* KSr2SbO [P4/mmm]: GGA-PBEsol cell volume per atom 26.1 Å³ per atom
* Cu2ZnSiSe4 (copper zinc silicon selenide) [Pmn2_1]: DD-RSH-CAM computed E_gap 2.17 eV [experiment: band gap 2.2 eV (wurtz-stannite, 300 K, indirect)]